According to HSE12s, hexagonal InNi₂Y [P6₃/mmc] has a theoretical energy band gap of 0.00 eV.
According to LAK, an As dopant on a N site (5-fold site) in hexagonal BMg₂N₃Zn [P6₃/mmc] (with 16.7% arsenic) has a theoretical highest occupied to lowest unoccupied eigenvalue gap of 0.000 eV.
According to vdW-DF3-opt1, the (110) surface of Ti6C5 [C2/m] (8.7 Å film) has an E_vac − EF of 3.00 eV.
At the GFN1-xTB (tight binding) level, a neutral Cl vacancy in Cu4I3Cl [P-43m] (32-atom cell) shows a theoretical max. energy gap near EF of 3.021 eV and a theoretical highest occupied to lowest unoccupied eigenvalue gap of 0.000 eV.